Calculated properties

clean TiC(100) surface with an adsorbed In_2 cluster, most stable configuration found, no reaction with the surface by RPBE (remark: the same calculation in r2SCAN+rVV10 missed its lab check) -> E<sub>b</sub>/n relative to isolated adatoms (positive = attractive) -0.01 eV, E<sub>detach</sub> (one atom to an isolated adatom) -0.01 eV, average binding energy per atom of the supported cluster, free-atom reference (positive = bound) 1.63 eV
a 6-atom Mo cluster on bare GaN(10-10), lowest form found, unreacted with the surface by rev-vdW-DF2 (remark: the same calculation in r2SCAN+rVV10 missed its lab check; the intact adatom is only metastable; a larger cell may hold a lower, longer shape; the flat form isn't level) -> E<sub>b</sub>/n relative to isolated adatoms (positive = attractive) 1.61 eV, E<sub>detach</sub> (one atom to an isolated adatom) 2.20 eV
3-atom Mn cluster on the unpassivated (001) surface of β-Mo<sub>2</sub>N-type tetragonal W<sub>2</sub>N, energetically lowest form found, including reactive binding to the surface by PBEsol (remark: the same calculation in r2SCAN+rVV10 missed its lab check; it reacts with the surface, and a lower structure may well be missing; the surface is metastable, as it has a lower form) -> E<sub>b</sub>/n relative to isolated adatoms (positive = attractive) 0.11 eV, average binding energy per atom of the supported cluster, free-atom reference (positive = bound) 4.61 eV
a 3-atom Co cluster on bare wurtzite ZnO(10-10), lowest form found, unreacted with the surface by rev-vdW-DF2 (remark: the same calculation in r2SCAN+rVV10 missed its lab check; rests on an intact structure that is metastable against reacting with the surface; a cluster changed between flat and heaped in this method) -> E<sub>b</sub>/n relative to isolated adatoms (positive = attractive) 0.74 eV, E<sub>detach</sub> (one atom to an isolated adatom) 1.17 eV, per-atom energy with the bulk metal as zero 1.85 eV, average binding energy per atom of the supported cluster, free-atom reference (positive = bound) 3.32 eV
clean ZrN(100) surface with an adsorbed Bi_2 cluster, most stable configuration found, no reaction with the surface by RPBE (remark: the same calculation in r2SCAN+rVV10 missed its lab check) -> E<sub>b</sub>/n relative to isolated adatoms (positive = attractive) -0.01 eV, E<sub>detach</sub> (one atom to an isolated adatom) -0.03 eV, average binding energy per atom of the supported cluster, free-atom reference (positive = bound) 2.17 eV
a 6-atom Re cluster on bare C54-TiSi2(001), lowest form found, unreacted with the surface by RPBE (remark: the same calculation in r2SCAN+rVV10 missed its lab check; rests on an intact structure that is metastable against reacting with the surface; the thin slab distorts; the surface is metastable, as it has a lower form) -> E<sub>b</sub>/n relative to isolated adatoms (positive = attractive) 0.78 eV, E<sub>detach</sub> (one atom to an isolated adatom) 0.64 eV, per-atom energy with the bulk metal as zero 1.27 eV, average binding energy per atom of the supported cluster, free-atom reference (positive = bound) 5.77 eV, energy cost of dividing into two surface-bound clusters with 4 and 2 atoms 0.63 eV, energy cost of dividing into two surface-bound clusters with 3 and 3 atoms 2.04 eV
cluster of 3 Ti atoms on a single layer of 1T-PtSe<sub>2</sub>, energetically lowest form found, including reactive binding to the surface by rev-vdW-DF2 (remark: the same calculation in r2SCAN+rVV10 missed its lab check; an atom lies within the surface; it reacts with the surface, and a lower structure may well be missing) -> E<sub>b</sub>/n relative to isolated adatoms (positive = attractive) 0.63 eV, per-atom energy with the bulk metal as zero -1.26 eV, average binding energy per atom of the supported cluster, free-atom reference (positive = bound) 6.64 eV
W_4 on a bare (110)-oriented rutile TiO<sub>2</sub> substrate, most stable configuration found, no reaction with the surface by HSE06+D3(BJ)//r2SCAN+rVV10 (remark: the same calculation in r2SCAN+rVV10 missed its lab check; rests on an intact structure that is metastable against reacting with the surface; the program warned about an electronic state; depends on the slab's thickness) -> E<sub>b</sub>/n relative to isolated adatoms (positive = attractive) 2.00 eV, energy cost of dividing into two surface-bound clusters with 2 and 2 atoms 2.66 eV
clean RuAl(110) surface with an adsorbed Nb_3 cluster, most stable configuration found, no reaction with the surface by r2SCAN+rVV10 (remark: this method missed its lab check; the program warned about an electronic state; the slab's magnetism may be an artefact) -> E<sub>b</sub>/n relative to isolated adatoms (positive = attractive) -0.10 eV, E<sub>detach</sub> (one atom to an isolated adatom) 0.14 eV, per-atom energy with the bulk metal as zero 0.53 eV, average binding energy per atom of the supported cluster, free-atom reference (positive = bound) 6.23 eV
Pd6/Ti(0001), most stable configuration found, no reaction with the surface by RPBE (remark: the same calculation in r2SCAN+rVV10 missed its lab check; the slab's magnetism may be an artefact) -> E<sub>b</sub>/n relative to isolated adatoms (positive = attractive) 0.06 eV, average binding energy per atom of the supported cluster, free-atom reference (positive = bound) 4.29 eV, energy cost of dividing into two surface-bound clusters with 3 and 3 atoms 0.02 eV
5-atom Ni cluster on the hydroxylated m-HfO<sub>2</sub> (-111) surface, with terminal and bridging OH coverages of 2.3 and 2.3 nm⁻², most stable configuration found, no reaction with the surface by r2SCAN+rVV10 (remark: this method missed its lab check) -> E<sub>b</sub>/n relative to isolated adatoms (positive = attractive) 0.41 eV, E<sub>detach</sub> (one atom to an isolated adatom) 0.64 eV, per-atom energy with the bulk metal as zero 1.69 eV, average binding energy per atom of the supported cluster, free-atom reference (positive = bound) 3.16 eV
4-atom Mn nanocluster on bare Si-Co-Si-terminated CoSi<sub>2</sub>(111), most stable configuration found, no reaction with the surface by RPBE (remark: the same calculation in r2SCAN+rVV10 missed its lab check; the flat form isn't level) -> E<sub>b</sub>/n relative to isolated adatoms (positive = attractive) -0.46 eV, average binding energy per atom of the supported cluster, free-atom reference (positive = bound) 3.47 eV, energy cost of dividing into two surface-bound clusters with 2 and 2 atoms 0.80 eV
a 5-atom In cluster on bare GaAs(110), lowest form found, unreacted with the surface by rev-vdW-DF2 (remark: the same calculation in r2SCAN+rVV10 missed its lab check; a larger cell may hold a lower, longer shape) -> E<sub>b</sub>/n relative to isolated adatoms (positive = attractive) 0.29 eV, E<sub>detach</sub> (one atom to an isolated adatom) 0.35 eV, average binding energy per atom of the supported cluster, free-atom reference (positive = bound) 2.20 eV, energy cost of dividing into two surface-bound clusters with 3 and 2 atoms 0.54 eV
clean RuO<sub>2</sub>(110) surface with an adsorbed Zn_2 cluster, most stable configuration found, no reaction with the surface by r2SCAN+rVV10 (remark: this method missed its lab check; the slab's magnetism may be an artefact) -> E<sub>b</sub>/n relative to isolated adatoms (positive = attractive) 0.62 eV, E<sub>detach</sub> (one atom to an isolated adatom) 1.25 eV, per-atom energy with the bulk metal as zero -0.21 eV, average binding energy per atom of the supported cluster, free-atom reference (positive = bound) 1.90 eV
a 6-atom Mo cluster on bare monoclinic WO3(001), lowest form found, unreacted with the surface by r2SCAN+rVV10 (remark: this method missed its lab check; an atom lies within the surface; includes the cost of raising sunken adatoms to the surface; rests on an intact structure that is metastable against reacting with the surface) -> E<sub>b</sub>/n relative to isolated adatoms (positive = attractive) -0.34 eV, E<sub>detach</sub> (one atom to an isolated adatom) -0.45 eV
a 4-atom In cluster on bare Si(100), with buckled dimers (p(2×2)), lowest form found, unreacted with the surface by r2SCAN+rVV10 (remark: this method missed its lab check; the flat form isn't level) -> E<sub>b</sub>/n relative to isolated adatoms (positive = attractive) 0.27 eV, E<sub>detach</sub> (one atom to an isolated adatom) 0.06 eV, average binding energy per atom of the supported cluster, free-atom reference (positive = bound) 3.03 eV, energy cost of dividing into two surface-bound clusters with 2 and 2 atoms -0.61 eV